Simulation summary

PW91 predicts that FeNiSn2 (P6/mmm, No. 191) (P = 6 GPa) has a mean density of states in a window of roughly ±0.4 eV centred on E_F of 0.674 states/eV per atom, a spin polarisation of the electronic states near the Fermi level of -16.79 % and a largest atomic spin magnetic moment of 1.854 μ_B.
PBE gives Cr5B4C2 (Cmmm) a volume per atom of 8.1 Å3/atom.
Tersoff (force field) predicts that ordered Ge0.625Si0.375 (P3m1, No. 156) (-2.4% [11-20] uniaxial strain, lateral dimensions fixed) (remark: without LO-TO splitting) has a highest-frequency Γ mode without LO–TO splitting of 520 cm^-1.
AM05 predicts that Mg3Ni3As4 (P-43m, No. 215) (remark: doubtful) has a mean density of states in a window of roughly ±0.2 eV centred on E_F of 0.515 states/eV per atom.
PBEsol predicts that IrNi3GeSi3 (Pm, No. 6) has a volume per atom of 12.8 Å3/atom.
PBEsol gives tantalum dioxyfluoride (TaO2F) (P42/mmc, No. 131) (-0.8% biaxial strain parallel to (100)) a volume per atom of 14.8 Å3/atom.
SevenNet-l3i5 (machine-learned potential) predicts that Li2TaNbO6 (R-3) (+0.8% biaxial strain in the (0001) plane) has a volume per atom of 11.1 Å3/atom.
Experiment gives HfO2 (monoclinic, P21/c) a highest zone-centre phonon of 774 cm⁻¹ (highest Raman-active mode, Raman spectroscopy). PET-MAD-S 1.6 (machine-learned potential) predicts that cubic hafnia (Fm-3m, No. 225) (remark: without LO-TO splitting) has a highest-frequency Γ mode without LO–TO splitting of 599 cm^-1.